LaY2In9 (P4/mmm) / r2SCAN / average QTAIM atomic volume of La 23.4 Å3 / average QTAIM atomic volume of Y 17.5 Å3 / average QTAIM atomic volume of In 27.4 Å3
Ca4MgAg3 (P4/mmm) / r2SCAN / average QTAIM atomic volume of Ca 15.9 Å3 / average QTAIM atomic volume of Mg 32.1 Å3 / average QTAIM atomic volume of Ag 38.4 Å3
SrCa2YbSb2O (I4mm) / r2SCAN+rVV10 / average QTAIM atomic volume of Sr 20.6 Å3 / average QTAIM atomic volume of Ca 13.4 Å3 / average QTAIM atomic volume of Yb 19.5 Å3 / average QTAIM atomic volume of Sb 50.1 Å3 / average QTAIM atomic volume of O 15.9 Å3
Ag7MnF12 (P-1) / r2SCAN+U / average QTAIM atomic volume of Ag 17.4 Å3 / average QTAIM atomic volume of Mn 6.3 Å3 / average QTAIM atomic volume of F 12.2 Å3
La3CoAg (Pnma) / r2SCAN / average QTAIM atomic volume of La 27.2 Å3 / average QTAIM atomic volume of Co 25.5 Å3 / average QTAIM atomic volume of Ag 34.5 Å3
Y3RuAu2 (P4/mmm) / r2SCAN / average QTAIM atomic volume of Y 15.2 Å3 / average QTAIM atomic volume of Ru 27.0 Å3 / average QTAIM atomic volume of Au 29.3 Å3
Mg3Ir (P63/mmc) / r2SCAN / average QTAIM atomic volume of Mg 7.0 Å3 / average QTAIM atomic volume of Ir 52.7 Å3
Ca2CuNSe (P4/mmm) / r2SCAN / average QTAIM atomic volume of Ca 13.1 Å3 / average QTAIM atomic volume of Cu 16.4 Å3 / average QTAIM atomic volume of N 15.0 Å3 / average QTAIM atomic volume of Se 33.6 Å3
TaMoFe (P4/nmm) / r2SCAN / average QTAIM atomic volume of Ta 15.1 Å3 / average QTAIM atomic volume of Mo 16.4 Å3 / average QTAIM atomic volume of Fe 13.5 Å3
YPd4CuSn2 (R-3m) / r2SCAN / average QTAIM atomic volume of Y 14.4 Å3 / average QTAIM atomic volume of Pd 19.2 Å3 / average QTAIM atomic volume of Cu 12.1 Å3 / average QTAIM atomic volume of Sn 18.8 Å3
Ta6MoCr (I4/mmm) / r2SCAN / average QTAIM atomic volume of Ta 17.3 Å3 / average QTAIM atomic volume of Mo 18.2 Å3 / average QTAIM atomic volume of Cr 13.8 Å3
DyCoIn5 (P4/mmm) / r2SCAN / average QTAIM atomic volume of Dy 17.9 Å3 / average QTAIM atomic volume of Co 15.7 Å3 / average QTAIM atomic volume of In 23.9 Å3
C9H5ClFNO2S (P21/c) / r2SCAN+rVV10 / average QTAIM atomic volume of F 14.9 Å3
Na2RuCl6 (P21/c) / r2SCAN / average QTAIM atomic volume of Na 9.7 Å3 / average QTAIM atomic volume of Ru 12.5 Å3 / average QTAIM atomic volume of Cl 29.9 Å3
K2MgHfS4 (P2/m) / r2SCAN / average QTAIM atomic volume of K 20.3 Å3 / average QTAIM atomic volume of Mg 5.9 Å3 / average QTAIM atomic volume of Hf 12.5 Å3 / average QTAIM atomic volume of S 31.0 Å3
Ta2WTe2Se4 (P3m1) / r2SCAN+rVV10 / average QTAIM atomic volume of Ta 14.1 Å3 / average QTAIM atomic volume of W 16.5 Å3 / average QTAIM atomic volume of Te 30.8 Å3 / average QTAIM atomic volume of Se 27.8 Å3
Ca3MgIn2 (P4/mmm) / r2SCAN / average QTAIM atomic volume of Ca 16.4 Å3 / average QTAIM atomic volume of Mg 39.2 Å3 / average QTAIM atomic volume of In 43.3 Å3
CeB2O4F (Pbca) / r2SCAN+U / average QTAIM atomic volume of Ce 16.9 Å3 / average QTAIM atomic volume of B 1.6 Å3 / average QTAIM atomic volume of O 15.1 Å3 / average QTAIM atomic volume of F 13.7 Å3
La2Au2Zn (P4/mbm) / r2SCAN / average QTAIM atomic volume of La 22.9 Å3 / average QTAIM atomic volume of Au 28.7 Å3 / average QTAIM atomic volume of Zn 26.1 Å3
BiGaV2O8 (P-3m1) / r2SCAN / average QTAIM atomic volume of Bi 17.5 Å3 / average QTAIM atomic volume of Ga 6.9 Å3 / average QTAIM atomic volume of V 7.6 Å3 / average QTAIM atomic volume of O 15.5 Å3
MgV4O8 (Pm) / r2SCAN+U / average QTAIM atomic volume of Mg 4.6 Å3 / average QTAIM atomic volume of V 7.5 Å3 / average QTAIM atomic volume of O 12.9 Å3
Ti2NbC (C2/m) / r2SCAN / average QTAIM atomic volume of Ti 10.3 Å3 / average QTAIM atomic volume of Nb 23.8 Å3 / average QTAIM atomic volume of C 12.7 Å3
LaNi4P3 (P4/mmm) / r2SCAN / average QTAIM atomic volume of La 20.9 Å3 / average QTAIM atomic volume of Ni 11.2 Å3 / average QTAIM atomic volume of P 17.0 Å3
KCu7S4 (P1) / r2SCAN / average QTAIM atomic volume of K 19.9 Å3 / average QTAIM atomic volume of Cu 12.6 Å3 / average QTAIM atomic volume of S 21.8 Å3